{"formula": "zinc-blende GaP", "sg": "F-43m", "case": "(110) surface, 3.9 Å film", "xc": "DFT-PBEsol", "surface energy γ [J/m²]": 0.70, "measured": "surface energy = 1.9 J/m² (zinc-blende, (110) face)"}
{"formula": "orthorhombic AlAsGaSb", "sg": "Pmm2", "case": "neutral gallium-on-aluminum antisite, 32-atom supercell, referenced to the pure elements", "xc": "MACE-MPA-0 (machine-learned potential)", "energy of formation [eV]": 0.13}
{"formula": "hexagonal LiNa3S4", "sg": "P-6m2", "case": "(11-20) slab, 10.8 Å thick layer", "xc": "PBE+D3(BJ)", "electron affinity χ [eV]": 3.03}
{"formula": "trigonal Cd3S2Se", "sg": "P3m1", "case": "(11-20) slab, 8.5 Å thick layer", "xc": "DFT-PBE", "ionisation energy [eV]": 5.91}
{"formula": "monoclinic Al2InO8ScZn2", "sg": "C2/m", "xc": "DFT-r2SCAN", "average distance between Sc and its 6 nearest neighbours [Å]": 2.085, "average distance between In and its 6 nearest neighbours [Å]": 2.133}
{"formula": "Al2PAs", "sg": "R3m", "xc": "DFT-r2SCAN", "remark": "doubtful: it includes the strain energy of another functional's geometry", "formation energy per atom [eV/atom]": -0.68}
{"formula": "hexagonal GaTe", "sg": "P63/mmc", "case": "2D sheet, 2-layer", "xc": "PBE+D3(BJ)", "electron affinity χ [eV]": 4.07}
{"formula": "RuO2", "sg": "P42/mnm", "case": "neutral O vacancy, 24-atom cell", "xc": "vdW-DF-cx", "N(E) within ~0.4 eV of E_F [states/eV per atom]": 0.710}